With r2SCAN+U, we obtain for PtMnF$_6$ [R$\bar{3}$] an electron effective mass in the ab plane of 9.0 m0 and an electron effective mass m$_e$* along the c direction of 5.6 m0.

With r²SCAN, we obtain for CaK$_2$As$_2$O$_7$ [P2$_1$/c] a conduction-band effective mass normal to the (001) plane of 0.52 m0, an electron effective mass along [010] of 0.53 m0 and an electron effective mass along a of 0.54 m0.

Calculations on MoW$_2$AlO$_8$ [P2/c] with r2SCAN+U yield an electron m* at 12° relative to the a axis of 2.4 m0, a conduction-band effective mass at 12° from the normal to the (001) plane of 6.2 m0 and an electron effective mass along [010] of 12 m0.

With r²SCAN, we obtain for Zn$_3$MgF$_8$ [Cm] an electron m* at 6° relative to the a axis of 0.54 m0 and an effective electron mass m*$_e$ (⊥ to that direction) of 0.53 m0.